According to HISS, a (110) film of BaPdGa (about 10 Å thick (on the ordered crystal's own axes)) has a theoretical electronic band gap of 0.0 eV.